{"compound": "cubic Li3La3Sb4", "space_group": "No. 220", "method": "r2SCAN with spin-orbit coupling", "energy separation between the valence-band maximum and the split-off band in r2SCAN [eV]": 0.481, "r2SCAN spin splitting at the valence band maximum [meV]": 0.000, "CBM spin splitting (r2SCAN) [meV]": 0.000, "valley splitting at the valence band maximum (r2SCAN) [meV]": 0.000}
{"compound": "Cu2GaAlSe4", "space_group": "I-4", "method": "r2SCAN with spin-orbit coupling", "energy separation between the valence-band maximum and the split-off band in r2SCAN [eV]": 0.123, "r2SCAN spin splitting at the valence band maximum [meV]": 3, "r2SCAN Rashba coefficient α_R at the valence band maximum [eV Å]": 0.14, "uniaxial share of the spin texture around the valence band maximum, calculated with r2SCAN [%]": 50, "r2SCAN overall share of valence-band-edge spins along a single axis [%]": 50}
{"compound": "half-Heusler HfPtPb", "space_group": "F-43m", "method": "r2SCAN with spin-orbit coupling", "energy separation between the valence-band maximum and the split-off band in r2SCAN [eV]": 0.557, "r2SCAN spin splitting at the valence band maximum [meV]": 17, "CBM spin splitting (r2SCAN) [meV]": 48, "r²SCAN conduction-band-edge Rashba constant [eV Å]": 0.56, "fraction of the CBM spin texture along a single axis (r2SCAN) [%]": 50}